Co5C8 (space group F-43m) by LDA → net magnetic moment μ 0.0 μB per atom
Ru2TaSn (space group Fm-3m) by MACE-MPA-0 (machine-learned potential) → ΔH_f -0.3 eV/atom
orthorhombic Ga₂AlSb₃ (space group Imm2, No. 44) by GW (G0W0@PBE) → calculated band gap 0.8 eV
trigonal YInN₂ (space group P3̄m1, No. 164) by r²SCAN (remark: without LO-TO splitting) → highest Γ-point phonon frequency 596 cm^-1
tetragonal ordered RbCl₀.₈I₀.₂ (space group P4/mmm, No. 123), at 1.5 GPa by PBE+D2 → calculated E_g (direct) 4.170 eV
rhombohedral ordered PbS₀.₅Se₀.₅ (space group R3̄m, No. 166), +1% biaxial strain in the (0001) plane by GGA-PBEsol → V/N 27 Å³ per atom
cubic Ta (space group Im3̄m, No. 229) by GGA-PBE → a 3.316 angstrom, density 16.49 g/cm3, nearest-neighbor distance averaged over all atoms 2.871 angstrom, minimum first-shell coordination distance d_min of Ta 2.871 angstrom, maximum first-shell bond length around tantalum 2.871 angstrom [experimental value: a = 3.303 Å (293 K, X-ray diffraction), density = 16600 kg/m³ (at STP)]
Ca2SbNbTe6 (space group P-3m1) by PET-OMat-S (machine-learned potential) → V/N 36 Å³ per atom